Computed values

crystal	case	method	remark	¹⁷O quadrupolar coupling constant C_Q [MHz]
a-InGaZnO4 at a low density of 5.24 g/cm³	O atom (bonded to 2 In and 2 Zn; to 2 In and 1 Zn without the defect; 3.51 Å from the defect) at an O vacancy holding one H (charge +1; as H on metal; the missing O was bonded to 1 In, 1 Ga and 1 Zn; nearest metals Ga at 1.5 Å, Zn at 2.4 Å, In at 3.3 Å, Zn at 3.4 Å and Zn at 3.4 Å)	LAK on r2SCAN geometries	such values missed their lab check; a learned potential made the glass	3.48